DFT results

According to r²SCAN, O₁₂P₃RbTi₂ (space group R3̄c) (at 600 kelvin) has a lattice component of thermal conductivity (κl) of 1.6 W/m-K, an isotopically pure κph of 1.6 W/m-K, a lattice contribution to the thermal conductivity with 100 nm grains of 1.5 W/m-K, a lattice thermal diffusivity of 0.58 mm²/s, a ρc_v of 2.72 MJ/(m³ K) and a heat-capacity-weighted anharmonic linewidth (% of frequency) of 7.8. According to r2SCAN+U, Ba₂FeLaO₆ (space group Fm3̄m) has a mean Ba on-site force constant of 78 N/m, a mean La on-site force constant of 235 N/m, a mean Fe on-site force constant of 424 N/m and a mean O on-site force constant of 139 N/m.